{"formula": "ZrHfO4", "sg": "#7", "case": "yttrium atom occupying a hafnium lattice site neighboring an interstitial hydrogen atom (Y_Hf–H_i), polar orthorhombic phase, Hf and Zr in alternate (001) planes, charge +1, spin 1/2, about C1 symmetry, nucleus: O with 2 Zr at 2.06 to 2.36 Å, 1 Hf at 2.16 Å and 1 O at 2.34 Å, 2.34 Å from the atom with the most spin", "xc": "DFT-HSE06", "isotropic part of the ¹⁷O hyperfine tensor [MHz]": -43.4, "¹⁷O anisotropic HFCC A_aniso (A∥ = A_iso + 2A_aniso) [MHz]": -54.2, "eQV_zz/h at the ¹⁷O nucleus [MHz]": -5.35, "nuclear quadrupole coupling asymmetry η": 0.36, "net spin within the atom's Voronoi cell [electrons]": 0.334, "Ns↑ − Ns↓ in the atom's PAW sphere [electrons]": 0.008}
{"formula": "amorphous ternary oxide containing indium and gallium in a mole ratio of 1 to 2", "case": "In atom (bonded to 6 O; 3.87 Å from the defect) at an O vacancy (charge 0; the missing O was bonded to 1 In and 3 Ga; nearest metals Ga at 1.6 Å, Ga at 1.7 Å, Ga at 2.3 Å, In at 2.7 Å and Ga at 3.2 Å)", "xc": "HSE06 on r²SCAN geometries", "remark": "such values missed their lab check, which had only other elements; a learned potential made the glass; the sign means little, as η is near 1", "¹¹⁵In quadrupolar coupling constant C_Q [MHz]": -111}
{"formula": "wurtzite AlN", "sg": "#186", "case": "scandium atom occupying an aluminum lattice site neighboring interstitial nitrogen (Sc_Al–N_i), charge +2, spin 1/2, about Cs symmetry, nucleus: N with 4 Al at 1.83 to 1.91 Å, 2.91 Å from the atom with the most spin, mean of 2 alike", "xc": "r²SCAN on HSE06 geometries", "quadrupolar coupling constant CQ for nitrogen-14 [MHz]": 0.29, "net spin within the atom's Voronoi cell [electrons]": 0.011}
{"formula": "In–O scission in In2O3 by NH2OH(aq) (attacking atom: O, cluster model: In(OH)2(H2O)-OIn(OH)2(H2O))", "case": "3 additional explicit water molecules, 1 M etchant, pathway in which the metal first binds the incoming group", "xc": "PBE0-D3(BJ)/SMD//B3LYP-D4", "remark": "this method missed its lab check; includes the metal's uptake of water; the metal may hold too few waters; forms with a further bridge, which can be much lower, were left out", "reactant-complex free energy at 25 °C, referenced to the free reactants [kJ/mol]": -30.1, "free energy of the In–N bond-forming transition state TS1 relative to the isolated reactants at 25 °C [kJ/mol]": -10.6, "Gibbs energy change at 25 °C from the separated reactants to the first intermediate (bond uncleaved, metal bearing a new group other than water) [kJ/mol]": -55.9, "second-transition-state Gibbs free energy relative to the reactant asymptote, In-O forms and In-N breaks, 25 °C [kJ/mol]": -2.9, "free energy of the product complex with respect to the isolated reactants at 25 °C [kJ/mol]": -20.0}
{"formula": "HfO2:La (Pca2₁, 6.25% cation-site substitution, 1.56% of O sites vacant for charge balance)", "case": "(111) film under -1% biaxial strain, one quasirandom Hf30La2O63 supercell, lowest of the unconstrained polarization-reversal paths found, 32 f.u. reversed", "xc": "r²SCAN+rVV10", "saddle-point volume per cation site [Å³]": 33.52, "calculated Eg (at the transition state) [eV]": 4.05}
{"formula": "the gas-phase protolysis WOCl4 + PH3 → WO(PH2)Cl3 + HCl", "xc": "r²SCAN-D4//ωB97X-D3(BJ)", "remark": "the same calculation in ωB97M-V missed its lab check on activation energies; the saddle lies below the separated products", "activation enthalpy ΔH‡ at 298 K for the singlet pathway from isolated reactants [kJ/mol]": 60.7}
{"formula": "oxygen interstitial in melt-quenched amorphous InGaZnO4 (270 K/ps)", "case": "site where the defect resides as a peroxide in charge state 0, first O coordinated by In (2.15 Å), In (2.21 Å), Zn (2.36 Å), second O by Zn (1.99 Å), Zn (2.12 Å)", "xc": "DFT-HSE06", "remark": "a learned potential made the glass; not checked against measurements, and a related check on crystals missed; the RPA puts such levels lower in energy; one site in one model", "(0/2-) charge transition level below the CBM [eV]": 0.89}
{"formula": "the aqueous reaction HCl + Ga(OH)2(NHGaF2(H2O))(H2O) → Ga(OH)2(NH2)(H2O) + GaF2Cl(H2O)", "case": "undissociated molecules at 1 mol/L in pure water, no explicit solvent", "xc": "r²SCAN-D4/SMD//B3LYP-D4", "remark": "checked against only a few measurements", "free-energy change ΔG from reactants to products at 25 °C [kJ/mol]": -59.3}
{"formula": "Si0.5Ge0.5(100) with OH at each dimer's Si site and H at its Ge site, arranged on alternate sides of the dimer row", "case": "band of the bend of GeH bonded to Ge and two Si (2 modes per cell) at the reacting site after the step O-H* + SiMe3(NMe2) → O-SiMe3* + HNMe2, 1.2 nm² surface cell", "xc": "DFT-PBEsol", "remark": "one random arrangement of the alloy; the product may have lower forms", "intensity-weighted band center in the harmonic approximation [1/cm]": 550}
{"formula": "HBr/TiO2-terminated tetragonal SrTiO3(001) (clean)", "case": "undissociated, 0.83 molecules/nm²", "xc": "r²SCAN+rVV10", "remark": "the real surface's reconstruction is left out; at best metastable, as a reacted form is lower in r2SCAN+rVV10", "adsorbate charge state from Bader charge analysis (net charge, electron gain negative) [e]": 0.03, "vacuum level shift upon adsorption [eV]": -0.39}
{"formula": "the reaction Al(CH3)2Cl* → Al(CH3)2* + Cl* on Al/Sc-terminated Al3Sc(111) precovered with 4.3 N(CH3)2 per nm²", "case": "1.16 nm² cell", "xc": "rev-vdW-DF2", "remark": "this method missed its lab check on clean surfaces' barriers; the barrier may be far too high, as the path may not begin at the reactant's lowest pose; the surface itself rearranges; the layer rearranges into a higher form than its reference, and a lower one may exist; a lower path, on which other bonds change too, may exist; any barrier to entering the layer is left out", "apparent activation energy relative to the gas-phase reactant [eV]": 0.06}
{"formula": "SiCl4 adsorbed on a silicon-terminated C54 TiSi2(111) surface already carrying 8.8 CH3 per square nanometer", "case": "supercell area of 1.36 nm²", "xc": "optB88-vdW//rev-vdW-DF2", "remark": "the same calculation in rev-vdW-DF2 missed its lab check on clean surfaces; the surface itself rearranges; may include a further rebuilding of the surface", "surface binding energy of the adsorbate, Eb (negative if bound) [eV]": -0.49, "ΔE_ads relative to the clean surface (positive = weaker adsorption) [eV]": 0.00}
{"formula": "product complex of the gas-phase silylation Mo(CH2CHCH2)Cp(CO)2 + Si2Cl6 → Mo(SiCl3)Cp(CO)2 + SiCl3CH2CHCH2", "case": "total electron spin 0", "xc": "PBE0-D3(BJ)//ωB97X-D3(BJ)", "remark": "not checked against measurements", "H_rel (298 K, separated reactants as zero) [kJ/mol]": -96.6}
{"formula": "interstitial O near the interface of SiO2 on Si0.75Ge0.25(001) strained to Si", "case": "2.4 Å into the amorphous SiO2 from interface 1, bonded to 2 Si at charge 0, bonded to 2 Si at charge -2", "xc": "DFT-HSE06", "remark": "one site in one model; the defect moves or rebonds away from this site", "net spin polarization N↑ − N↓ in charge state 0 [μ_B]": 0.00, "d(O–Si), shortest bond of the O atom, q = 0 [Å]": 1.614, "q_IAO(O), charge state 0 [e]": -0.93}
{"formula": "alpha-Al2O3", "case": "carbon atom occupying an aluminum lattice site neighboring a fluorine atom occupying an oxygen lattice site (CAl–FO), charge +3, C1 symmetry, local vibrational mode: the 2nd highest of 3", "xc": "PBEsol at r²SCAN's lattice", "remark": "its lab check passed, but had no case like this", "harmonic vibrational frequency [1/cm]": 1380}
{"formula": "the aqueous cleavage of the Si-N bond of SiF2-NH in the ring SiF2NH(SiH2NH)3 (a cluster model of silicon nitride) by HF", "case": "3 further explicit waters, etchant at 1 mol/L, an alternative to the lowest path found, associative path", "xc": "ωB97M-V/SMD//B3LYP-D4", "remark": "this method missed its lab check; ωB97M-V's Si-N barriers are far below those from measured etch rates", "maximum Gibbs energy rise from the reactants or any minimum to a later transition state at 25 °C [kJ/mol]": 39.6}
{"formula": "P42/nmc HfO2 containing 12.5 cation% Al, 6.25 cation% Si and compensating vacancies on 3.12% of O sites", "case": "unstressed, disorder represented by a single Hf26Al4Si2O62 quasirandom cell", "xc": "DFT (LDA)", "remark": "the same calculation in r2SCAN+rVV10 missed its lab check; the tetragonal cell is distorted, and is tetragonal only on average", "ΔE relative to the polar Pca2_1 phase [meV per formula unit]": -84.3}
{"formula": "N_Ge at a Ge dangling-bond site backed by three Ge atoms near the Ge(001)/GeO2 interface", "case": "in the germanium, 1.4 Å away from interface 2", "xc": "TASK", "remark": "one site in one model; shallow levels aren't counted", "energetically favored charge state with EF at the VBM of germanium [e]": 0.00, "stable charge state at the Ge CBM [e]": -2}
{"formula": "bare (111)-oriented aluminum surface", "case": "ordered monolayer of the alcohol C12H26O (R-OH → RO* + ½ H2, R = dodecyl), surface density 4.15 molecules per nm², 2 in each cell", "xc": "rev-vdW-DF2", "remark": "this kind of calculation missed its lab check; such tilts were far too large", "tail tilt ⟨θ⟩ from the surface normal [°]": 41.5}
{"formula": "gaseous MnF", "case": "name: manganese monofluoride", "xc": "binary-encounter-Bethe (BEB) theory on G0W0 levels//ωB97X-D3(BJ)", "remark": "not checked against measurements", "total cross section for ionization by electron impact at 10 eV [Å²]": 0.252, "total cross section for ionization by electron impact at 12 eV [Å²]": 0.498, "total cross section for ionization by electron impact at 15 eV [Å²]": 1.04, "total cross section for ionization by electron impact at 20 eV [Å²]": 2.09, "total cross section for ionization by electron impact at 30 eV [Å²]": 3.44, "total cross section for ionization by electron impact at 50 eV [Å²]": 4.61}
{"formula": "an adlayer of atomic Ru on Al/Ru-terminated RuAl(110)", "case": "1.01 nm² cell", "xc": "rev-vdW-DF2", "remark": "lies above a mixture of thinner and denser layers in rev-vdW-DF2", "work function at an adsorbate density of 13.8 nm⁻² [eV]": 5.17, "average net Bader charge on each adsorbate at 13.8 nm^-2 [e]": -0.30}
{"formula": "initially bare Rh(111), after adsorbing 24.1 H per nm²", "case": "reaction H(g) → H(surface), 0.75 nm² cell", "xc": "r²SCAN+rVV10", "remark": "this method missed its lab check; a rebuilt layer, which a real surface needn't reach; r2SCAN+rVV10's magnetism here may be an artefact", "cumulative average reaction energy up to this coverage, starting from zero [eV]": -2.69}
{"formula": "Ge(100)-(2×1), with one I on each dimer atom", "case": "etch step Cl2(g) → Cl (on a further I) + Cl (on the site's own Ge), with none of the surface's bonds parted, and I-I formed (the first reaction of Cl2 near the Ge-Ge dimer bond of (*Ge)2(*GeI)GeI), 1.28 nm² cell", "xc": "rev-vdW-DF2//r²SCAN+rVV10", "remark": "not checked against measurements", "reactant adsorption energy before reaction (negative means binding) [eV]": -0.28, "energy of reaction, separated reactants to product [eV]": 0.03}
{"formula": "amorphous ternary oxide containing indium and zinc in a mole ratio of 1 to 2", "case": "Zn atom (bonded to 4 O; 2.99 Å from the defect) at an O vacancy holding two H (charge 0; as two H on metals; the missing O was bonded to 1 In and 3 Zn; nearest metals Zn at 1.8 Å, In at 1.8 Å, Zn at 2.2 Å, Zn at 2.7 Å and In at 3.2 Å)", "xc": "DFT-r2SCAN", "remark": "such values missed their lab check; a learned potential made the glass", "⁶⁷Zn C_Q [MHz]": -12.8, "asymmetry parameter of the nuclear quadrupole interaction": 0.78}
{"formula": "clean m-HfO2(-111)", "case": "Cl atom (bonded to Cl, and to Hf of the surface) of intact adsorbed Cl2, surface coverage 0.76 nm⁻²", "xc": "r²SCAN ΔSCF on r²SCAN+rVV10 geometries", "remark": "not checked against measurements; at best metastable, as a reacted form is lower; less sure, as electrons probably drifted into a level that the hole pulls down", "BE(Cl 2p3/2) − BE(Cl 2p3/2, Cl bonded to Cl in Cl2 gas) [eV]": -1.60, "final-state contribution ΔE_final to the Cl 2p3/2 BE shift from Cl bonded to a neighboring Cl in gaseous Cl2 [eV]": -2.64}
{"formula": "amorphous mixed oxide of indium, gallium and zinc in the atomic proportions 2:3:1", "case": "O atom (bonded to 3 In and 1 Ga; 3.08 Å from the defect) at an O vacancy holding two H (charge +2; as one H on metal and a hydroxyl; the missing O was bonded to 1 In and 2 Ga; nearest metals Ga at 1.9 Å, In at 2.1 Å, Ga at 2.5 Å, In at 3.1 Å and Ga at 3.5 Å)", "xc": "DFT-r2SCAN", "remark": "not checked against measurements; a learned potential made the glass; without the cell's charged background, about 0.2 eV higher per unit of positive charge; with the core hole its sign may differ", "initial-state chemical shift of the O 1s binding energy from its mean in the defect-free film [eV]": 1.14, "initial-state O 1s core-level shift (CLS) from the same atom's binding energy in the pristine structure [eV]": 0.42}
{"formula": "amorphous In-Ga-Zn oxide (In:Ga:Zn = 3:2:1)", "case": "O atom (bonded to 1 In, 1 Ga and 1 Zn; to 1 In, 1 Ga and 2 Zn without the defect; 2.74 Å from the defect) at an O vacancy (charge +2; the missing O was bonded to 3 In; nearest metals In at 2.0 Å, In at 2.3 Å, In at 2.4 Å, Ga at 3.1 Å and Ga at 3.4 Å)", "xc": "DFT-r2SCAN", "remark": "not checked against measurements; a learned potential made the glass; without the cell's charged background, about 0.2 eV higher per unit of positive charge; with the core hole its sign may differ", "initial-state chemical shift of the O 1s binding energy from its mean in the defect-free film [eV]": 0.13, "initial-state O 1s core-level shift (CLS) from the same atom's binding energy in the pristine structure [eV]": -0.10}
{"formula": "clean GaSb(110)", "case": "reaction NH3(g) → NH2* + H* (dissociative adsorption; NH2 goes to the Ga atom and H to the Sb atom) at two bonded surface atoms (bare Ga and bare Sb), 1.58 nm² cell", "xc": "transition-state theory on RPBE//r²SCAN+rVV10", "remark": "r2SCAN+rVV10 missed its lab check on barriers", "log10 of the number of barrier crossings per second per free site from the gas at 1 Torr, 400 °C": -6.7, "log10 of the number of barrier crossings per second per free site from the gas at 1 Torr, 550 °C": -4.8, "log10 of the number of barrier crossings per second per free site from the gas at 1 Torr, 700 °C": -3.5, "base-10 logarithm of the rate constant (s⁻¹) at 400 °C, with the adsorbed state as the initial state": -0.1, "base-10 logarithm of the rate constant (s⁻¹) at 550 °C, with the adsorbed state as the initial state": 2.4, "base-10 logarithm of the rate constant (s⁻¹) at 700 °C, with the adsorbed state as the initial state": 4.2}
{"formula": "α-Ga2O3", "case": "beryllium atom occupying a gallium lattice site (BeGa)", "xc": "DFT-r2SCAN", "Bader charge on Be for defect charge state q = +3 [e]": 1.76, "Bader charge on Be for defect charge state q = +2 [e]": 1.76, "Bader charge on Be for defect charge state q = +1 [e]": 1.77, "Bader charge on Be for defect charge state q = -1 [e]": 1.77}
{"formula": "ZrO2:La (Pca2₁, 6.25% cation-site substitution, 1.56% of O sites vacant for charge balance)", "case": "(001) film, +1% biaxial strain, Zr30La2O63 SQS cell, homogeneous polarization switching via the tetragonal phase", "xc": "r²SCAN+rVV10", "remark": "not checked against measurements; the tetragonal structure is distorted", "ferroelectric switching barrier [meV per formula unit]": 41.7, "E_reversed − E_initial (dopants fixed in place) [meV per formula unit]": 36.7, "Ps along c (ΔP/2) [μC cm⁻²]": 41.8}
{"formula": "La2Hf2O7 (amorphous)", "case": "reaction Hf-O + H2 → Hf-H + H-O of one molecule with one Hf-O bond, at one 1.98 Å bond picked for a low transition state, with the attacked Hf bonded to 6 O, and the leaving O to 1 Hf and 2 La at angles of 106° and 128° to the bond, at the transition state", "xc": "r²SCAN+rVV10", "remark": "a learned potential made the glass; other bonds change too; the attacked bond doesn't fully break", "Bader atomic charge Q of the attacked hafnium centre [e]": 2.60, "partial charge (Bader) on the leaving O [e]": -1.36, "Bader charge on the attacking H atom of the molecule [e]": -0.58, "atoms-in-molecules (AIM) net charge of the transferred hydrogen [e]": 0.54}
{"formula": "solid Cu(C5H2F7N2)2 (C5H2F7N2 has SMILES N=C(C(F)=C([NH-])C(F)(F)F)C(F)(F)F)", "case": "molecular crystal, space group P21/c, Z = 4 in the primitive cell", "xc": "rev-vdW-DF2", "remark": "this method missed its lab check on differences between like compounds; melting and decomposition are ignored; this method overstates metal-organics' vapor pressures, on average over tenfold; this functional's sublimation energies depend on the pseudopotentials", "decadic logarithm of the saturation pressure p_sat in Pa at 25 °C": -2.3, "decadic logarithm of the saturation pressure p_sat in Pa at 50 °C": -0.7, "decadic logarithm of the saturation pressure p_sat in Pa at 100 °C": 1.7, "decadic logarithm of the saturation pressure p_sat in Pa at 150 °C": 3.5, "solid–vapour equilibrium temperature at 1 Torr [K]": 384}